DFT results

Q: What does ωB97M-V/SMD//B3LYP-D4 with no outer waters give for [Hf(C$_2$H$_4$NO$_2$)(OH)(H$_2$O)$_4$]²⁺ dissolved in water (pentagonal bipyramidal, singlet, ligand bound by 1 O on N and 1 carbonyl O, protonated at amide N; ligand, in any protonation state: acetohydroxamate)?
A: The Hf IAO atomic charge is 1.74 e, the intrinsic atomic orbital charge on the acetohydroxamate ligand is -0.28 e, the mean IAO charge of the aqua ligands is 0.22 e, the intrinsic atomic orbital (IAO) charge of the hydroxo ligand is -0.35 e and the IAO charge on the most positive H is 0.450 e.